Simulation summary

formula	case	method	remark	switching barrier [meV per 5-atom cell]
single-layer In₂S₃ with an α-In₂Se₃-type structure	biaxial strain ε = +2%, uniform polarization switching, fixed cell	DFT (PBEsol)	not checked against measurements	49.00
an α-In2Se3-type monolayer of Ga2S3	at +1% biaxial strain, uniform polarization reversal at fixed lattice	DFT (LDA)	not checked against measurements	120.74
single-layer Ga₂Se₃ with an α-In₂Se₃-type structure	uniform polarization reversal at fixed lattice	r2SCAN+rVV10	not checked against measurements	42.11
single-layer In₂Se₃ (α-In₂Se₃ prototype)	biaxial strain ε = +2%, uniform polarization switching, fixed cell	DFT (PBEsol)	not checked against measurements	62.36